DFT results

## O(2×2)/Ru(0001) surface with hcp-site O at 1/4 ML coverage, C atom (in C9H15Pt; bonded to 3 H and Pt; one of 3 alike) of the adsorbed product of the step Pt(MeCp)Me3 → C9H15Pt* + H* (Pt(MeCp)Me3 dissociates at a C-H bond of the ring's methyl), adsorbed at an areal density of 0.99/nm²
RPBE ΔSCF on r2SCAN+rVV10 geometries results
remark: its lab check passed, but had no case like this; the product may have lower forms; a charge-transfer final state, so the main line may lie higher
C 1s core-level binding energy relative to EF (calibrated against one experimental peak): 284.08 eV